Simulation summary

The reaction SiH4(g) → SiH3* + H* (dissociative adsorption) at the two atoms of one dimer (bare As and bare As) on clean AlAs(001)-c(4×4)β surface (the dimer is the middle one of its block, 1.28 nm² cell) was studied in r2SCAN+rVV10, where its saddle-point distance R(Si···As) of the bond formed in the reaction equals 2.47 Å, its saddle-point distance R(H···As) of the bond formed in the reaction equals 1.87 Å, its saddle-point distance R(Si···H) of the bond broken in the reaction equals 1.92 Å and its lower bound on the magnitude of the TS imaginary frequency equals 457 cm-1.